When cubic ordered Cd$_{0.25}$Zn$_{0.75}$Se [P$\bar{4}$3m] is calculated with a model fitted to full electron-phonon transport (PBEsol, on bands fitted to HSE06's, with spin-orbit coupling), the best power factor with holes, as a mean over directions, by a model fitted to full matrix elements is 9.2 μW/(cm K²).

We ran a model fitted to full electron-phonon transport (PBEsol, on bands fitted to HSE06's, with spin-orbit coupling) on tetragonal CuAu$_2$TaTe$_4$ [P$\bar{4}$2m] (carriers: holes) and found that its best power factor with holes, as a mean over directions, by a model fitted to full matrix elements is 29 μW/(cm K²).

When Ag2HgSiSe3S [Cm] is calculated with a model fitted to full electron-phonon transport (PBEsol, on bands fitted to HSE06's, with spin-orbit coupling), the best power factor with holes, as a mean over directions, by a model fitted to full matrix elements is 6.1 μW/(cm K²).

We ran a model fitted to full electron-phonon transport (PBEsol, on bands fitted to HSE06's, with spin-orbit coupling) on orthorhombic ordered Ga$_{0.5}$Al$_{0.5}$N [Pmc2$_1$] (carriers: holes) and found that its best power factor with holes, as a mean over directions, by a model fitted to full matrix elements is 25 μW/(cm K²).

When hexagonal molybdenum(IV) selenide [P6$_3$/mmc] (carriers: holes) is calculated with a model fitted to full electron-phonon transport (PBEsol, on bands fitted to HSE06's), the best power factor with holes, as a mean over directions, by a model fitted to full matrix elements is 24 μW/(cm K²).

We ran a model fitted to full electron-phonon transport (PBEsol, on bands fitted to HSE06's, with spin-orbit coupling) on hexagonal cadmium(II) selenide (carriers: holes) and found that its best power factor with holes, as a mean over directions, by a model fitted to full matrix elements is 11 μW/(cm K²).

When orthorhombic Y$_2$TeS$_2$ [Immm] (carriers: holes) is calculated with a model fitted to full electron-phonon transport (PBEsol, on bands fitted to HSE06's, with spin-orbit coupling), the best power factor with holes, as a mean over directions, by a model fitted to full matrix elements is 3.7 μW/(cm K²).

When orthorhombic MgBe$_3$Te$_4$ [Pmn2$_1$] (carriers: holes) is calculated with a model fitted to full electron-phonon transport (PBEsol, on bands fitted to HSE06's, with spin-orbit coupling), the best power factor with holes, as a mean over directions, by a model fitted to full matrix elements is 9.5 μW/(cm K²).